DFT results

formula, space group, case, theory, remark, isotropic ¹²⁵Te hyperfine coupling a [MHz], anisotropic ¹²⁵Te hyperfine constant b (A∥ = a + 2b) [MHz]
diamond cubic Si, Fd-3m, "tellurium substitutional neighboring a gallium substitutional, charge 0, spin 1/2, about C3v symmetry, nucleus: Te with 3 Si at 2.61 to 2.62 Å and 1 Ga at 2.72 Å, part of the defect, 2.61 Å from the atom with the most spin", HSE06 hybrid DFT, the cell is far too small for this state; sensitive to the k-mesh; the isotropic part lacks core polarization; in a test radical the isotropic part was over 25% off the all-electron value, -2310, -29.1